DFT results

C4H12Si (Pnma)
functional: r2SCAN+rVV10
EFG tensor eigenvalue V$_{zz}$ for Si: 0.193 ×10²¹ V/m²
asymmetry parameter of the electric field gradient at Si: 0.34

Tl3POS3 (P63)
functional: r2SCAN+rVV10
average Tl Bader charge: 0.65 e
average P Bader charge: 2.28 e
average O Bader charge: -1.48 e
average S Bader charge: -0.91 e

PtCrSnO$_6$ (P4$_2$nm)
functional: r²SCAN
average electron effective mass: 4.60 mₑ

Re$_2$NS$_2$Cl$_{11}$ (C2/c)
functional: r2SCAN+rVV10
EFG tensor eigenvalue V$_{zz}$ for Re: 1.69 ×10²¹ V/m²
asymmetry parameter of the electric field gradient at Re: 0.80
Re NQCC (absolute value): 79.5 MHz
highest Re NQR frequency: 21.7 MHz
EFG tensor eigenvalue V$_{zz}$ for N: -7.72 ×10²¹ V/m²
asymmetry parameter of the electric field gradient at N: 0.04

LaScPd$_2$Si$_2$ (P$\bar{3}$m1)
functional: r²SCAN
reflectance at 450 nm: 44 %
reflectance at 550 nm: 42 %
reflectance at 633 nm: 42 %
reflectance at 650 nm: 44 %

Sr$_2$Ag$_3$ (Cmcm)
functional: r²SCAN
bare Drude plasma energy: 4.21 eV
smallest eigenvalue of the unscreened plasma frequency tensor: 3.61 eV
position of the lowest plasmon resonance: 4.32 eV
spectral width of the transmission window above the plasmon: 0.00 eV
−Re(ε)/Im(ε) at a wavelength of 633 nm: 0.73
solar absorptivity of the opaque material: 34 %

Tl$_2$MnAuBr$_6$ (P1)
functional: r2SCAN+U+rVV10
local magnetic moment on Mn: 4.06 μ_B
local magnetic moment on Au: -0.05 μ_B

La$_6$Ga$_{11}$TaO$_{28}$ (C2)
functional: r²SCAN
formation energy: -2.75 eV per atom

FrFe(CO$_3$)$_2$ (R$\bar{3}$)
functional: HSE06
computed E$_g$ (direct): 3.59 eV
computed electronic band gap E$_g$ with SOC included: 3.51 eV

ordered CuIn$_{0.5}$Al$_{0.5}$Se$_2$ (I$\bar{4}$)
functional: r²SCAN
conduction-band effective mass parallel to the ab plane: 0.11 mₑ
electron effective mass along [001]: 0.13 mₑ

C$_{16}$H$_{28}$N$_{10}$O$_{10}$Zn (P$\bar{1}$)
functional: r2SCAN+rVV10
energy offset between the first and second valence bands: 0.42 eV

EuSeO$_3$ (Pnma)
functional: r²SCAN
μ_0M_s: 1.10 T